Simulation summary

quartz (SiO2) (space group P3221), Ir substituting for Si (IrSi), charge -3, spin 1, about C1 symmetry, nucleus: Ir with 4 O at 1.91 to 2.18 Å and 1 Si at 2.23 Å, part of the defect and with the most spin; r2SCAN on HSE06 geometries (remark: the ground state is unsure); Voronoi spin population of the atom 1.432 electrons